Q: What does optB88-vdW//rev-vdW-DF2 give for the reaction Ti(N(CH3)2)2Cl2* → Ti(CH3NCH2)(N(CH3)2)Cl2* + H* on Al-terminated γ-TiAl(110) precovered with 3.7 CH3CH(CH2)CH3 per nm² (surface cell area 1.37 nm²) (remark: the same calculation in rev-vdW-DF2 missed its lab check on clean surfaces' barriers; the barrier may be too high, as the path starts above the reactants' lowest state; the surface itself rearranges; the layer rearranges into a higher form than its reference, and a lower one may exist; may include a further rebuilding of the surface; it binds differently on the clean surface)?
A: The energy of the transition state less that on the clean surface, both relative to the gas is 2.16 eV.

Task: estimate the r2SCAN on HSE06 geometries result for a pair made of a substitutional gallium impurity at the zirconium site and a substitutional hafnium impurity at the zirconium site in monoclinic ZrO2 (charge 0, spin 1/2, about C1 symmetry, nucleus: Zr with 7 O at 2.05 to 2.29 Å, 2.29 Å from the atom with the most spin) (remark: a lower, rearranged state exists; the isotropic part lacks core polarization; in a test radical the isotropic part was over 25% off the all-electron value).
Answer: axial ⁹¹Zr hyperfine coupling b (A∥ = a + 2b) 0.59 MHz

Task: estimate the r2SCAN on HSE06 geometries result for a substitutional nickel impurity at the hafnium site in HfSiO4 (space group I41/amd, tetragonal) (charge -2, spin 1, about C2v symmetry, nucleus: Ni with 6 O at 2.07 to 2.20 Å, part of the defect and with the most spin) (remark: transition-metal guests' couplings missed their lab check; the orbital term is left out, and may be large).
Answer: axial ⁶¹Ni hyperfine coupling b (A∥ = a + 2b) 4.04 MHz

Q: What does rev-vdW-DF2 give for Ir(hfac)(CO)2 adsorbed on Ir(111) precovered with 5.0 O per nm² (1.61 nm² cell, hfac: hexafluoroacetylacetonate) (remark: this method missed its lab check on clean surfaces)?
A: The adsorption energy (negative if bound) is -2.40 eV and the change in adsorption energy from the clean surface (positive if weaker) is 0.45 eV.